Simulation summary

monoclinic indium monoselenide was studied in PBE+D3(BJ), where its atomic volume equals 26 Å³/atom.